DFT results

Within r²SCAN, Mg2Zn2TeS3 (#115) is found to have a density of 3.60 g/cm³, an energy above competing phases of 53 meV/atom and a cohesive energy of 3.36 eV/atom. NaSrSb (#189) was studied in r2SCAN+rVV10, where its density equals 4.09 g/cm³, its energy above competing phases equals -79 meV/atom and its cohesive energy equals 2.99 eV/atom. Within r²SCAN, NbO(AsO4) (#33) is found to have a density of 3.83 g/cm³ and a cohesive energy of 5.46 eV/atom. Within r2SCAN+rVV10, Ba2NiZn (#160) is found to have a density of 4.76 g/cm³, an energy above competing phases of 43 meV/atom, a cohesive energy of 2.83 eV/atom and a states at Fermi level of 0.63 per eV per atom. Within r²SCAN, NaY2ScAl2Hf2O12 (#122) is found to have a density of 5.67 g/cm³ and a cohesive energy of 6.91 eV/atom. U4CN3 (#166) was studied in r²SCAN, where its density equals 13.84 g/cm³, its energy above competing phases equals 17 meV/atom, its cohesive energy equals 6.67 eV/atom and its states at Fermi level equals 0.79 per eV per atom. HeHf18 (#187) (non-spin-polarized) was studied in r²SCAN, where its density equals 13.05 g/cm³, its cohesive energy equals 5.88 eV/atom and its states at Fermi level equals 0.591 per eV per atom. Sr3BeIn8I32 (#1) was studied in optB86b-vdW, where its density equals 4.49 g/cm³ and its energy above competing phases equals 45 meV/atom. Within r2SCAN+rVV10, copper(I) dicyanamide (#63) is found to have a density of 2.83 g/cm³, an energy above competing phases of 346 meV/atom and a cohesive energy of 5.33 eV/atom. Within r²SCAN, Sc2ZrCd2B4 (#164) is found to have a density of 5.88 g/cm³, an energy above competing phases of 47 meV/atom, a cohesive energy of 5.22 eV/atom and a states at Fermi level of 0.51 per eV per atom. Bi10Cu11Sb2S23 (#6) was studied in r²SCAN, where its density equals 6.01 g/cm³, its energy above competing phases equals 38 meV/atom, its cohesive energy equals 3.34 eV/atom and its states at Fermi level equals 0.10 per eV per atom. Within SCAN, Hf12O23 (#1) is found to have a density of 8.39 g/cm³. LiCu2TaSe4 (P-42m) was studied in r²SCAN, where its density equals 5.23 g/cm³, its energy above competing phases equals 0 meV/atom and its cohesive energy equals 4.22 eV/atom. Sc3Ni5B2 (P4/mbm) was studied in r²SCAN, where its density equals 6.08 g/cm³, its energy above competing phases equals 82 meV/atom, its cohesive energy equals 5.29 eV/atom and its states at Fermi level equals 0.66 per eV per atom. Within r²SCAN, Sr7ZnIr16O48 (#157) is found to have a density of 7.47 g/cm³, an energy above competing phases of 41 meV/atom and a cohesive energy of 5.00 eV/atom. InGa2As3 (Cmc21) was studied in r2SCAN+rVV10, where its density equals 5.47 g/cm³, its energy above competing phases equals 16 meV/atom and its cohesive energy equals 3.38 eV/atom. Within r²SCAN, triiron silicide (#221) is found to have a density of 6.98 g/cm³, an energy above competing phases of -14 meV/atom, a cohesive energy of 4.87 eV/atom and a states at Fermi level of 0.48 per eV per atom. As measured, Fe3Si (D0_3, Fm-3m) has a density of 7.25 g/cm³ (from lattice parameters). Hf12Ga4Sn5B12 (#150) was studied in r²SCAN, where its density equals 10.54 g/cm³, its energy above competing phases equals 52 meV/atom, its cohesive energy equals 6.14 eV/atom and its states at Fermi level equals 0.26 per eV per atom. Li6Bi8O22(O2) (P-1) was studied in r2SCAN+rVV10, where its density equals 7.10 g/cm³, its energy above competing phases equals 132 meV/atom and its cohesive energy equals 3.75 eV/atom. CaPtSi (#198) was studied in r²SCAN, where its density equals 6.86 g/cm³, its energy above competing phases equals -33 meV/atom, its cohesive energy equals 5.21 eV/atom and its states at Fermi level equals 0.18 per eV per atom. Y2Zn4ThO4S5 (#115) was studied in r²SCAN, where its density equals 5.24 g/cm³, its energy above competing phases equals 60 meV/atom and its cohesive energy equals 5.19 eV/atom. Within r²SCAN, VIr4Be3 (#59) is found to have a density of 15.08 g/cm³, an energy above competing phases of 32 meV/atom, a cohesive energy of 6.21 eV/atom and a states at Fermi level of 0.24 per eV per atom. Tl3In(PO4)4 (P2/m) was studied in r2SCAN+rVV10, where its density equals 6.04 g/cm³, its energy above competing phases equals 0 meV/atom and its cohesive energy equals 4.80 eV/atom. CeB2C2 (#127) was studied in r²SCAN, where its density equals 5.61 g/cm³, its energy above competing phases equals -38 meV/atom, its cohesive energy equals 6.83 eV/atom and its states at Fermi level equals 0.38 per eV per atom.